orthorhombic LiTaO3 (Cmcm, orthorhombic) | AM05 | energy relative to the R3c structure 176.0 meV/atom
tetragonal LiNbO3 (P4/mbm, tetragonal) | DFT-PBEsol (remark: doubtful: it includes the strain energy of another functional's geometry) | energy relative to the R3c structure 97.86 meV/atom
BiScO3 (Pm-3m) | DFT-PBEsol (remark: doubtful: it includes the strain energy of another functional's geometry) | energy relative to the R3c structure 308.4 meV/atom
rhombohedral TiRuO3 (R-3, rhombohedral) | SevenNet-l3i5 (machine-learned potential) (remark: doubtful: it relaxed to a cell whose proportions differ from the given one's by over 8%) | energy relative to the R3c structure 5.34 meV/atom
tetragonal NaNbO3 (P4/mbm, tetragonal) | WC (remark: doubtful: it includes the strain energy of another functional's geometry) | energy relative to the R3c structure 12.06 meV/atom
tetragonal BiAlO3 (P4mm, tetragonal) | PBE+D3(BJ) | energy relative to the R3c structure 11.49 meV/atom